DFT results

Compound & Symmetry & Case & Method & Remark & Result \\
\hline
low quartz (SiO2) & - & silicon-site phosphorus paired with silicon-site gallium (PSi–GaSi), charge 0, atom: O with 1 P at 1.49 Å and 1 Ga at 1.90 Å, 1.5 Å from the defect & r²SCAN & - & ground-state Bader charge of O -1.48 e; change in O Bader charge relative to the perfect crystal 0.15 e \\
5-layer stack of MoS2 in AbA CaC BcB CbC BaB stacking & - & registry given bottom first, anions in caps & LDA & not checked against measurements & site-averaged electrostatic potential difference φ_2 − φ_1 (layers indexed bottom to top) 96.1 mV; site-averaged electrostatic potential difference φ_3 − φ_2 (layers indexed bottom to top) 80.6 mV; site-averaged electrostatic potential difference φ_4 − φ_3 (layers indexed bottom to top) 0.0 mV; site-averaged electrostatic potential difference φ_5 − φ_4 (layers indexed bottom to top) -93.8 mV \\
wurtzite AlN with Sc on 16.7% of the cation sites & - & (0001) film at +1% biaxial strain, one quasi-random Al40Sc8N48 cell & GGA-PBEsol & the same calculation in r2SCAN+rVV10 missed its lab check & kt2 (electromechanical coupling) 18.5 % \\
Rh_3 adsorbed on O-for-N substituted TiN(111) (the next N layer fully replaced by O) & - & lowest-energy structure found, unreacted with the surface & RPBE & the same calculation in r2SCAN+rVV10 missed its lab check; rests on an intact structure that is metastable against reacting with the surface; an idealized termination & energy gain per atom on clustering of isolated adatoms (positive if clustering is favourable) 0.68 eV; energy to remove one atom from the cluster as an isolated adatom 1.55 eV; E/atom above the bulk metal 2.71 eV; per-atom atomisation energy of the adsorbed cluster into gas-phase atoms, leaving the clean slab 2.28 eV \\
bare Ru(0001) & - & C atom (in C5H4; bonded to H and 2 C, and to Ru of the surface; C-C 1.47 to 1.48 Å, C-surface Ru 2.10 Å; one of 2 alike) of the adsorbed product of the step C5H5* → C5H4* + H* (earlier: Cp is adsorbed alone), coverage 0.99 per nm² & RPBE ΔSCF on r2SCAN+rVV10 geometries & its lab check passed, but had no case like this; the product may have lower forms & binding energy of the C 1s photoemission line (zero at the Fermi level, calibrated using one measured line) 283.69 eV \\
bare W(110) slab & - & reaction HfCp(NMe2)3 → C11H22HfN3* + H* (by C-H scission; HfCp(NMe2)3 = (cyclopentadienyl)tris(dimethylamido)hafnium) at a full inhibitor layer of ethanol (bound by EtOH → C2H5O* + ½ H2; 6.7 per nm²), lateral cell area 1.48 nm², under 10 Pa of gas & transition-state theory on r2SCAN+rVV10 & not checked against measurements; a product has no bond to the surface, and might desorb; an unconfirmed saddle; with estimated vibrations & log kb (base 10, backward reaction, s⁻¹) at 250 °C -1.4 \\
the gas-phase ligand exchange Rh(acac)(cod) + Si2H6 → RhH(cod) + CH3C(O)CHC(CH3)OSiH2SiH3 & - & acac: acetylacetonate, cod: 1,5-cyclooctadiene & transition-state theory with Eckart tunneling on ωB97M-V//ωB97X-D3(BJ) & not checked against measurements & log10 of the bimolecular rate constant in cm³/(molecule·s) at 100 °C (high-pressure limit) -27.6; log10 of the bimolecular rate constant in cm³/(molecule·s) at 200 °C (high-pressure limit) -23.8; log10 of the bimolecular rate constant in cm³/(molecule·s) at 300 °C (high-pressure limit) -22.2; log10 of the bimolecular rate constant in cm³/(molecule·s) at 400 °C (high-pressure limit) -21.1 \\
α-Al2O3 & R-3c & vacant oxygen site paired with oxygen-site carbon (VO–CO), charge +1, spin 1/2, about C1 symmetry, nucleus: Al with 5 O at 1.88 to 2.02 Å and 1 C at 1.99 Å, 1.99 Å from the atom with the most spin & PBEsol on HSE06 geometries & - & aluminum-27 nuclear quadrupole coupling eQV_zz/h -6.44 MHz; spin density integrated over the atom's Voronoi cell 0.034 electrons \\
a-Si3N4 slab terminated by NH2 (4.3 nm⁻²) and NH (4.3 nm⁻²) & - & tris(acetylacetonato)ruthenium adsorbed, 2.33 nm² supercell & HSE06-D3(BJ)//r2SCAN+rVV10 & not checked against measurements; one patch of a glass that a learned potential made; the slab has a lower form & molecular adsorption energy (negative if bound) -1.31 eV \\
the gas-phase ligand exchange ZrCl4 + AlH(CH3)2 → ZrHCl3 + Al(CH3)2Cl & - & - & collision-limit rate theory on PW6B95-D3(BJ)//ωB97X-D3(BJ) & not checked against measurements; no saddle was found, and the real rate may be far lower & decadic logarithm of an upper limit on the reaction rate constant in cm³ per molecule per second at 100 °C in the high-pressure limit -12.8; decadic logarithm of an upper limit on the reaction rate constant in cm³ per molecule per second at 200 °C in the high-pressure limit -11.9; decadic logarithm of an upper limit on the reaction rate constant in cm³ per molecule per second at 300 °C in the high-pressure limit -11.3; decadic logarithm of an upper limit on the reaction rate constant in cm³ per molecule per second at 400 °C in the high-pressure limit -10.8 \\
a-InGaZnO4 (cooling rate 3 K/ps) & - & O atom (of a hydroxyl; neighbours Ga at 1.85 Å (which has 4 O), Ga at 2.14 Å (5 O); H at 0.992 Å; 0.99 Å from the defect) at interstitial H (charge +1; as a hydroxyl; nearest metals Ga at 2.3 Å, Ga at 2.6 Å, In at 2.8 Å, In at 3.1 Å and In at 3.1 Å) & r2SCAN ΔSCF & a learned potential made the glass; without the cell's charged background, about 0.2 eV higher per unit of positive charge & O 1s core-level shift (CLS) from the mean O binding energy in the pristine film 1.44 eV \\
a-In–Ga–Zn–O with cation ratio In:Ga:Zn = 2:1:3 & - & O atom (bonded to 1 In and 3 Zn; 3.16 Å from the defect) at an O vacancy (charge +2; the missing O was bonded to 1 In, 1 Ga and 2 Zn; nearest metals Zn at 1.8 Å, In at 2.1 Å, Zn at 2.5 Å, Ga at 2.7 Å and Zn at 3.1 Å) & LAK on r2SCAN geometries & such values missed their lab check; a learned potential made the glass; includes a lasting rearrangement of the glass & oxygen-17 quadrupolar coupling C_Q 2.77 MHz \\